Simulation summary

## beta-silicon carbide, Rh_Si, 3C polytype, charge 0, spin 1/2, about C3v symmetry, nucleus: C with 3 Si at 1.87 to 1.89 Å and 1 Rh at 1.99 Å, 1.99 Å from the atom with the most spin, mean of 3 alike
DD-PBE0 on HSE06 geometries results
isotropic ¹³C hyperfine coupling constant: -2.66 MHz
axial component b of the carbon-13 hyperfine tensor (A∥ = a + 2b): 3.38 MHz
net unpaired spin inside the atomic Voronoi polyhedron: 0.035 electrons